compound	space group	method	result
RhIrCu4	No. 123	optB86b-vdW	V/N 12.6 A^3/atom
TaNiB4	No. 65	TM	mean density of states in a window of roughly ±0.4 eV centred on E_F 0.348 states/eV per atom